First-principles data

DFT (r2SCAN) run on Ti3NiGa2C (Fd-3m) finished: ε2^inter(0.5 eV) = 62, ε2^inter(0.75 eV) = 43, ε2^inter(1 eV) = 34, ε2^inter(1.25 eV) = 29, ε2^inter(1.5 eV) = 26, ε2^inter(2 eV) = 19
DFT (r2SCAN) run on Ti2Ru3Al (P4/mmm, no. 123) finished: ε2^inter(3 eV) = 29, ε2^inter(5 eV) = 13
DFT (r2SCAN) run on Y2RhIn (P4/mmm, no. 123) finished: ε2^inter(3 eV) = 13, ε2^inter(5 eV) = 9.9
DFT (r2SCAN) run on Ca4Pd2PtAg (R-3m) finished: ε2^inter(3 eV) = 5.0, ε2^inter(5 eV) = 3.7
DFT (r2SCAN) run on Sc5MgZn6 (Immm, no. 71) finished: ε2^inter(3 eV) = 12, ε2^inter(5 eV) = 9.3
DFT (r2SCAN) run on In3Al (P4/mmm) finished: ε2^inter(3 eV) = 3.4, ε2^inter(5 eV) = 0.74
DFT (r2SCAN) run on MoCr4Ru (F-43m, no. 216) finished: ε2^inter(0.5 eV) = 128, ε2^inter(0.75 eV) = 77, ε2^inter(1 eV) = 50, ε2^inter(1.25 eV) = 52, ε2^inter(1.5 eV) = 59, ε2^inter(2 eV) = 42
DFT (r2SCAN) run on Pd5Ga2 (Pnma, no. 62) finished: ε2^inter(0.5 eV) = 70, ε2^inter(0.75 eV) = 71, ε2^inter(1 eV) = 48, ε2^inter(1.25 eV) = 36, ε2^inter(1.5 eV) = 35, ε2^inter(2 eV) = 22
r²SCAN+rVV10 run on La4YSb5 (I4/m, no. 87) finished: ε2^inter(0.5 eV) = 3.7, ε2^inter(0.75 eV) = 11, ε2^inter(1 eV) = 12, ε2^inter(1.25 eV) = 13, ε2^inter(1.5 eV) = 12, ε2^inter(2 eV) = 9.6
DFT (r2SCAN) run on Zn4Ga7Al (P-3m1, no. 164) finished: ε2^inter(0.5 eV) = 129, ε2^inter(0.75 eV) = 77, ε2^inter(1 eV) = 44, ε2^inter(1.25 eV) = 29, ε2^inter(1.5 eV) = 30, ε2^inter(2 eV) = 31
DFT (r2SCAN) run on Ti4CuGaC2 (P-6m2, no. 187) finished: ε2^inter(0.5 eV) = 52, ε2^inter(0.75 eV) = 44, ε2^inter(1 eV) = 31, ε2^inter(1.25 eV) = 23, ε2^inter(1.5 eV) = 19, ε2^inter(2 eV) = 14
DFT (r2SCAN) run on YMg3Cu (I4mm, no. 107) finished: ε2^inter(0.5 eV) = 80, ε2^inter(0.75 eV) = 33, ε2^inter(1 eV) = 30, ε2^inter(1.25 eV) = 16, ε2^inter(1.5 eV) = 12, ε2^inter(2 eV) = 15
DFT (r2SCAN) run on Ba2Rh5Si4 (Fmmm, no. 69) finished: ε2^inter(0.5 eV) = 63, ε2^inter(0.75 eV) = 24, ε2^inter(1 eV) = 17, ε2^inter(1.25 eV) = 18, ε2^inter(1.5 eV) = 18, ε2^inter(2 eV) = 13
DFT (r2SCAN) run on PrCuSn (P63/mmc) finished: ε2^inter(0.5 eV) = 9.8, ε2^inter(0.75 eV) = 17, ε2^inter(1 eV) = 51, ε2^inter(1.25 eV) = 28, ε2^inter(1.5 eV) = 26, ε2^inter(2 eV) = 11
DFT (r2SCAN) run on SrRhIrGa2 (I-4m2, no. 119) finished: ε2^inter(3 eV) = 10, ε2^inter(5 eV) = 5.6
r²SCAN+rVV10 run on Sb2Po2Se (R-3m, no. 166) finished: ε2^inter(3 eV) = 17, ε2^inter(5 eV) = 1.9
DFT (r2SCAN) run on MgAu2In2 (Pmmn) finished: ε2^inter(0.5 eV) = 49, ε2^inter(0.75 eV) = 37, ε2^inter(1 eV) = 30, ε2^inter(1.25 eV) = 26, ε2^inter(1.5 eV) = 23, ε2^inter(2 eV) = 17
r²SCAN+rVV10 run on La3TiBi5 (P6_3/mcm, no. 193) finished: ε2^inter(3 eV) = 15, ε2^inter(5 eV) = 8.9
DFT (r2SCAN) run on NdMgGa (P-62m, no. 189) finished: ε2^inter(0.5 eV) = 24, ε2^inter(0.75 eV) = 42, ε2^inter(1 eV) = 43, ε2^inter(1.25 eV) = 40, ε2^inter(1.5 eV) = 31, ε2^inter(2 eV) = 27
DFT (r2SCAN) run on Mg3Pd20Si6 (Fm-3m) finished: ε2^inter(0.5 eV) = 84, ε2^inter(0.75 eV) = 49, ε2^inter(1 eV) = 46, ε2^inter(1.25 eV) = 38, ε2^inter(1.5 eV) = 25, ε2^inter(2 eV) = 14
DFT (r2SCAN) run on LiZrP (I4/mmm) finished: ε2^inter(3 eV) = 9.4, ε2^inter(5 eV) = 8.3
DFT (r2SCAN) run on LaMgGa3 (Cmcm) finished: ε2^inter(0.5 eV) = 32, ε2^inter(0.75 eV) = 20, ε2^inter(1 eV) = 24, ε2^inter(1.25 eV) = 21, ε2^inter(1.5 eV) = 23, ε2^inter(2 eV) = 18
DFT (r2SCAN) run on Zr3Rh2Zn (P4/mmm, no. 123) finished: ε2^inter(3 eV) = 9.5, ε2^inter(5 eV) = 11
DFT (r2SCAN) run on Sc2AlN (P6_3/mmc, no. 194) finished: ε2^inter(0.5 eV) = 31, ε2^inter(0.75 eV) = 36, ε2^inter(1 eV) = 13, ε2^inter(1.25 eV) = 12, ε2^inter(1.5 eV) = 12, ε2^inter(2 eV) = 10